Simulation summary

crystal & space group & case & theory & remark & result \\
\hline
clean (0001) facet of Ru & - & reaction [C3H7O]* + Hf(NMe2)4 → NMe2* + [C3H7O]Hf(NMe2)3 (Hf(NMe2)4 = tetrakis(dimethylamido)hafnium) at a full inhibitor layer of isopropanol (bound by iPrOH → C3H7O* + ½ H2; 3.8 per nm²), 1.57 nm² cell & r2SCAN+rVV10 & - & Bader charge of the reacting Ru atom at the transition state 0.02 e; Bader charge of the reacting O atom at the transition state -1.23 e; Bader charge of the reacting Hf atom at the transition state 2.51 e; Bader charge of the reacting N atom at the transition state -1.18 e \\
interstitial O in amorphous In-Ga-O with an In/Ga atomic ratio of 2/1 & - & at a site where it rests at charge 0 as a peroxide ion, with O bonded to Ga at 1.98 Å, In at 2.26 Å, and O bonded to In at 2.22 Å, In at 2.24 Å & HSE06 (relaxed in HSE06) & a learned potential made the glass; not checked against measurements, and a related check on crystals missed; the RPA puts such levels lower in energy; one site in one model & transition level below conduction band (0/-2) 0.78 eV \\
gas-phase dissociative ionization e⁻ + PdCl2(PMe3) → PdCl2⁺ + PMe3 + 2 e⁻ & - & - & B2GP-PLYP-D3(BJ)//ωB97X-D3(BJ) & not checked against measurements & thermochemical threshold energy at 0 K 14.13 eV \\
two-atom system of uncharged He and Ti in free space & - & lowest electronic state found, positive if the Ti end is positive & scalar-relativistic r2SCAN & - & dipole moment (0.25 Å apart) 0.56 D; dipole moment (0.3 Å apart) 0.55 D; dipole moment (0.35 Å apart) 0.63 D; dipole moment (0.4 Å apart) 0.39 D; dipole moment (0.45 Å apart) 1.66 D; dipole moment (0.5 Å apart) 1.89 D \\
β-Si$_{3}$N$_{4}$(0001) surface with 6.0 F atoms and 6.0 NH groups per nm² & - & etch step (*N)2(*NH)SiF + HF(g) + HF(g) → (*N)2SiF2···*NH2 + HF(g) (HF adding across the Si-N back bond (to *NH), with a second HF as the proton's relay), 1.50 nm² cell & rev-vdW-DF2//r2SCAN+rVV10 & not checked against measurements & co-adsorption energy of both molecules before reaction (negative if bound) -0.65 eV; reaction energy (from the separated reactants to the separated products) 0.23 eV; reaction energy (from the separated reactants to the adsorbed products, before desorption) -0.12 eV; desorption energy of the gaseous product 0.36 eV \\
Mg$_{4}$Ir$_{7}$As$_{6}$ & Im$\bar{3}$m, cubic & r2SCAN structure & HSE06 & - & product ρλ of resistivity and mean free path (constant mean free path) 29.0 ×10⁻¹⁶ Ω m² \\
carbon & Fd$\bar{3}$m, cubic & Co interstitial & r2SCAN & - & Bader charge of the Co atom (defect charge +1) 0.80 e; Bader charge of the Co atom (defect charge 0) 0.68 e; Bader charge of the Co atom (defect charge -1) 0.57 e \\
AlN(0001) with 75% of the surface Al atoms bearing NH$_{2}$ and 25% bearing NH$_{3}$ & - & reaction MoO2Br2 → MoO2Br2* (in which the surface's N-H bond parts), 1.00 nm² cell & HSE06-D3(BJ)//r2SCAN+rVV10 & r2SCAN+rVV10 missed its lab check on barriers; includes a surface proton's move; the polar slab has an unscreened field & activation barrier (from the adsorbed state) 0.97 eV \\
the first transition state in the aqueous cleavage of the Si-Cl bond of SiCl2(OH)-Cl by OH⁻ & - & 3 further explicit waters, etchant at 1 mol/L, associative path; at this point: Si-O forms & ωB97M-V/SMD//B3LYP-D4 & - & Si-Cl Wiberg bond order (bond to the leaving group) 0.76; intrinsic atomic orbital charge on the central Si 1.38 e; intrinsic atomic orbital charge on the leaving Cl -0.41 e; Si-O Wiberg bond order (forming bond) 0.25 \\
CaNiGe & P4/nmm & r2SCAN structure & PBEsol + Boltzmann transport with a constant mean free path & the same calculation in r2SCAN missed its lab check; so anisotropic that a polycrystal's value can lie far from the mean & ordinary weak-field Hall coefficient at 295 K (negative if electron-like) (field along a) 1.37 ×10⁻¹⁰ m³/C; ordinary weak-field Hall coefficient at 295 K (negative if electron-like) (field along c) 1.48 ×10⁻¹⁰ m³/C; ordinary weak-field Hall coefficient at 295 K (negative if electron-like) (averaged over directions) 1.41 ×10⁻¹⁰ m³/C \\
O on N's site in a stack of orthorhombic Hf0.5Zr0.5O2 between TiN(111) electrodes & - & 3.5 Å inside the electrode from interface 1, at a site bonded to 6 Ti, 6.3×10¹³ per cm² & LAK & one site in one model; the oxide holds a little charge at the Fermi level; only its sign was checked against measurements & shift of the electron barrier (positive if the effective work function rises) 0.00 eV \\
ruthenium aluminide & Pm$\bar{3}$m, cubic & off-center B on Ru's site & r2SCAN + defect scattering theory & not checked against measurements & residual resistivity in the dilute limit 9.56 μΩ cm per at.% \\
α-quartz silicon dioxide & - & complex formed by Si-site Sn and the O self-interstitial, charge +2, spin 1, about C1 symmetry & r2SCAN on HSE06 geometries & - & net spin on all the O atoms 1.98 electrons; net spin on all the Si atoms 0.02 electrons; net spin on all the Sn atoms 0.00 electrons \\
Al(CH$_{3}$)ClF* decomposition to AlClF* + CH$_{3}$* on an Al-terminated γ-TiAl(110) slab & - & - & rev-vdW-DF2 & this method missed its lab check & activation barrier from the adsorbed reactant 0.60 eV; energy of the transition state relative to the gas-phase reactant -1.21 eV \\
HfZrO4 & Pc & vacancy of Zr, net spin 1 μB at charge -3 and 0 μB at charge -4, in a metastable form at charge -4 & HSE06 & one charge is never the lowest (negative U); the carrier changes its orbital on the way; such barriers missed their lab check, and real ones can be far lower & classical capture barrier from the configuration-coordinate curves (electron capture at charge -3) 0.71 eV; Marcus capture barrier (electron capture at charge -3) 0.83 eV \\
gaseous ReH2 & - & name: rhenium dihydride & ωB97M-V//ωB97X-D3(BJ) & a ground state's spin is unsure & electronic energy of the quartet relative to the sextet 0.06 eV \\
oxygen vacancy (V_O) in the vicinity of the Si$_{4}$O$_{5}$N$_{2}$/Si(001) interface & - & 1.9 Å into the amorphous Si4O5N2 from interface 1, total charge 0, reaction: among the atoms of Si-Si + H2O, a step that breaks Si-Si and O-H and forms Si-H and Si-H & HSE06 & one path at one site in one model; a more direct path may be much lower; not checked against measurements & energy of the transition state relative to the neutral site alone and H2O in the gas 1.79 eV \\
a free-standing (011) film of 12 cation layers cut from polar orthorhombic (Pca21) HfO2 & - & polar axis c, 1×2 cell, with 1 × (O²⁻ added on the positive face and O²⁻ taken off on the negative face) per 74 Å² cell & r2SCAN+rVV10 & not checked against measurements & surface stress along the cell's 5.22 Å edge (positive if tensile) -0.61 N/m; surface stress perpendicular to the cell's 5.22 Å edge (positive if tensile) 5.77 N/m; magnitude of the shear surface stress along the cell's 5.22 Å edge 0.28 N/m \\
gas-phase dissociative ionization e⁻ + SnH2(OMe) → SnH2 + OCH3⁺ (rearranged) + 2 e⁻ & - & - & r2SCAN-D4//ωB97X-D3(BJ) & not checked against measurements & thermochemical threshold energy at 0 K 9.64 eV \\
the reaction CHCH2CCCH* → CH2CCCH* + CH* on Rh(211) & - & - & r2SCAN+rVV10//rev-vdW-DF2 & the same calculation in rev-vdW-DF2 missed its lab check; the slab's lower magnetic state isn't used & activation barrier from the adsorbed reactant 0.70 eV \\
gaseous SeMe(SiH3) & - & name: methyl(silyl)selenium & binary-encounter-Bethe (BEB) theory on Hartree-Fock orbitals with an ωB97M-V threshold & not checked against measurements & total electron-impact ionization cross section at 10 eV 0.339 Å²; total electron-impact ionization cross section at 12 eV 0.984 Å²; total electron-impact ionization cross section at 15 eV 2.52 Å²; total electron-impact ionization cross section at 20 eV 5.32 Å²; total electron-impact ionization cross section at 30 eV 9.01 Å²; total electron-impact ionization cross section at 50 eV 11.4 Å² \\
substitutional Y–S vacancy complex, with Y at the W site, in freestanding monolayer 2H-WS$_{2}$ & - & - & r2SCAN+rVV10 & such values missed their lab check & transition level above valence band (+1/0) -0.09 eV; transition level below conduction band (+1/0) 2.06 eV; transition level relative to the vacuum level (+1/0) -6.04 eV; transition level above valence band (0/-1) 0.88 eV; transition level below conduction band (0/-1) 1.09 eV; transition level relative to the vacuum level (0/-1) -5.07 eV \\
gas-phase dissociative electron attachment e⁻ + AlMe2(PH3) → AlMe(PH3) + CH3⁻ & - & - & CCSD(T)//ωB97X-D3(BJ) & not checked against measurements & thermochemical threshold energy at 0 K 2.07 eV \\
Cl_O defect in a-In-Zn-O (In/Zn = 1/1) & - & at an O site originally bonded to In at 2.10 Å, In at 2.14 Å, In at 2.17 Å, In at 2.18 Å & HSE06 (relaxed in HSE06) & a learned potential made the glass; not checked against measurements; one site in one model & reaction energy of filling the O vacancy (negative if favourable) (from ½Cl2, charge 0 when empty and +1 when filled, Fermi level at the conduction band minimum) -1.50 eV; reaction energy of filling the O vacancy (negative if favourable) (from ½Cl2, charge +2 when empty and +1 when filled, Fermi level at the conduction band minimum) -0.98 eV \\
W(100) without adsorbates & - & one impact of a neutral 8 eV He atom, incident along the normal, on a line that passes 0.46 Å from W at the top and 1.80 Å from W 1.5 Å below the top, slab at 0 K & r2SCAN molecular dynamics & one trajectory, not a mean & kinetic energy of the atoms that stay (at the run's end, after 95 fs) 0.16 eV; gain in potential energy (at the run's end, after 95 fs) 0.32 eV; energy carried off by the damping that stands for the surrounding solid (at the run's end, after 95 fs) 0.01 eV \\
NH$_{3}$ on N/Ti-terminated TiN(100) & - & - & optB88-vdW//rev-vdW-DF2 & the same calculation in rev-vdW-DF2 missed its lab check & adsorption energy (negative if bound) -0.89 eV \\
FeSi-type ruthenium monosilicide & - & Si-site F & r2SCAN with HSE06 band edges & this method missed its lab check & highest stable charge 1 e; lowest stable charge -1 e \\
two-atom system of uncharged Ca and Cd in free space & - & lowest electronic state found & scalar-relativistic r2SCAN & - & highest occupied orbital energy (0.25 Å apart) -3.86 eV; highest occupied orbital energy (0.3 Å apart) -5.10 eV; highest occupied orbital energy (0.35 Å apart) -6.07 eV; highest occupied orbital energy (0.4 Å apart) -3.30 eV; highest occupied orbital energy (0.45 Å apart) -1.12 eV; highest occupied orbital energy (0.5 Å apart) -3.32 eV \\
B substituting for one Al atom at a depth of 2.3 Å in Al-terminated θ-CuAl$_{2}$(001) & - & B relaxes off the site & RPBE on rescaled rev-vdW-DF2 geometries & the same calculation in rev-vdW-DF2 missed its lab check on pure metals; metastable, as a structure with a displaced host atom lies lower; reference state: run without spin, though it may be magnetic & segregation energy (from the like site 4.7 Å deep, negative if this site is favored) 0.07 eV \\
P21/c ZrO$_{2}$ with 6.25% of the cations replaced by Gd, charge-balanced by O vacancies at 1.56% site concentration & - & clamped to the polar phase's (001) plane at +2% biaxial strain, in its own lowest orientation, one quasi-random Zr30Gd2O63 cell & r2SCAN & not checked against measurements & mean static permittivity (at fixed strain) 19.9; static permittivity normal to the film (at fixed strain, with its long axis in the film's plane and its twofold axis in the film's plane) 22.2; mean optical permittivity 4.76; lowest principal static permittivity (at fixed strain) 17.1; middle principal static permittivity (at fixed strain) 20.3; highest principal static permittivity (at fixed strain) 22.2 \\
gas-phase dissociative electron attachment e⁻ + InMe2(OCH2CF3) → InMe2⁻ + OCH2CF3 & - & - & PBE0-D3(BJ)//ωB97X-D3(BJ) & not checked against measurements & thermochemical threshold energy at 0 K 2.34 eV \\
additional copper atom in the amorphous HfSiO$_{4}$ matrix & - & charge +1, Fermi level at mid-gap, mean over cells' lowest sites & PBEsol on r2SCAN geometries & not checked against measurements; a learned potential made the glass & solution energy (against bulk Cu) 0.86 eV; solution energy (against a free Cu atom) -3.21 eV \\